DFT results

crystal & space group & functional & mass per unit volume [g/cm³] & average nearest-neighbor distance ⟨d$_{NN}$⟩ [angstrom] & lattice constant a [angstrom] & unit cell dimension c [angstrom] & average nearest-neighbor distance at the 6-coordinate Sc site [angstrom] \\
\hline
tetragonal La$_{2}$ScAlO$_{6}$ & P4/mmm & GGA-PBEsol & 6.208 & 2.068 & 3.928 & 7.725 & 1.993 \\